Calculated properties

With MACE-MPA-0 (machine-learned potential), we obtain for Ca3AgGa3Sn2 (P-62m) a Hill-averaged shear modulus GH of 20.35 GPa, an E_Hill of 52.49 GPa, an elastic constant C11 of 63.34 GPa, an elastic constant C12 of 33.90 GPa, an elastic constant C13 of 25.91 GPa and an elastic constant C33 of 76.09 GPa.
With GGA-PBEsol, we obtain for MgZrRh(100) (P4/nmm) (9.7 Å thick film) a vacuum work function of 3.9 eV.
With PBEsol+D3, we obtain for SrCaHgAs2 (Cmc21) (remark: doubtful: the gap is so narrow that the bands may be inverted) a conduction-band effective mass of 0.05 m0.
Calculations on Hf2WSi2 (P4/mbm) with r²SCAN yield a mean density of states in a window of roughly ±0.2 eV centred on EF of 0.274 states/eV per atom.
Calculations on a neutral silver-on-calcium antisite defect (Ag_Ca) (20-fold site) in Ca3Ag7Zn2 (C2/m) (36-atom cell, μi = μi(pure element)) with GGA-PBEsol yield a formation energy E_f of 1.4 eV.
Calculations on a neutral vacancy on the zinc sublattice (V_Zn) in SrRuZnP (P4/nmm) (32-atom cell, μi = μi(pure element)) with HSE06 (remark: doubtful: it includes the strain energy of another functional's geometry) yield a formation energy E_f of 0.5 eV.
Calculations on Nb4Au (C2/m) with PET-MAD-S 1.6 (machine-learned potential) (remark: without LO-TO splitting) yield an ω_max(Γ) of 213 1/cm.
With GGA-PBEsol, we obtain for the (100) surface of AgAl3 (Pmmn) (7.3 Å film) a surface energy γ of 1.0 J m-2.